DFT results

According to r2SCAN+rVV10, a Ga_Sn center in rhombohedral SnPS3 (No. 148) (substituted fraction x = 1/6) has an a-axis lattice constant of 6.522 angstrom, a c of 19.23 angstrom, an avg. dopant–NN distance (6 neighbors) of 2.729 angstrom and a lattice volume change on a per-atom basis of -1.461 %.